{"compound": "silicon-I", "system": "pair made of carbon on a lattice site and antimony on a lattice site, net spin 1 μB at charge 0 and 0 μB at charge -1", "method": "HISS", "ΔQ in the one-dimensional configuration coordinate diagram (0/-1) [amu^½ Å]": 1.43, "largest atomic displacement between the 0 and -1 charge states [angstrom]": 0.24}
{"compound": "beta-silicon nitride", "system": "pair made of magnesium at the silicon position and antisite silicon on the nitrogen sublattice, on the N site with 3 Si neighbours at a mean 1.73 Å, net spin 1 μB at charge 0 and 0 μB at charge -1, in a metastable form at charge -1", "method": "hybrid DFT (HSE06)", "ΔQ in the one-dimensional configuration coordinate diagram (0/-1) [amu^½ Å]": 1.80, "largest atomic displacement between the 0 and -1 charge states [angstrom]": 0.27}
{"compound": "α-aluminum oxide", "space_group": "R3̄c, rhombohedral", "system": "arsenic at the oxygen position, net spin 0 μB at charge +3 and 1 μB at charge +2, in a metastable form at charge +2", "method": "DD-r²SCAN", "remark": "it has rearranged away from the named sites; one charge is never the lowest (negative U)", "ΔQ in the one-dimensional configuration coordinate diagram (+3/+2) [amu^½ Å]": 3.55, "largest atomic displacement between the +3 and +2 charge states [angstrom]": 0.33}
{"compound": "ordered Hf₀.₅Zr₀.₅O₂", "space_group": "Pc, monoclinic", "system": "hafnium vacancy, net spin 0 μB at charge -2 and 1 μB at charge -3, in a metastable form at charge -3", "method": "HISS", "remark": "one charge is never the lowest (negative U)", "ΔQ in the one-dimensional configuration coordinate diagram (-2/-3) [amu^½ Å]": 5.50, "largest atomic displacement between the -2 and -3 charge states [angstrom]": 1.07}
{"compound": "monoclinic hafnia", "system": "pair made of an interstitial hydrogen atom and an oxygen interstitial, net spin 1 μB at charge +2 and 0 μB at charge +1, in a metastable form at charge +2", "method": "hybrid DFT (HSE06)", "remark": "the pair isn't bound at some charges; one charge is only metastable", "ΔQ in the one-dimensional configuration coordinate diagram (+2/+1) [amu^½ Å]": 3.15, "largest atomic displacement between the +2 and +1 charge states [angstrom]": 0.14}
{"compound": "quartz (silicon dioxide)", "space_group": "P3₂21, trigonal", "system": "pair made of carbon at the oxygen position and an interstitial potassium atom, net spin 2 μB at charge +1 and 1 μB at charge 0, in a metastable form at charge +1", "method": "DFT (r2SCAN)", "ΔQ in the one-dimensional configuration coordinate diagram (+1/0) [amu^½ Å]": 8.07, "largest atomic displacement between the +1 and 0 charge states [angstrom]": 1.13}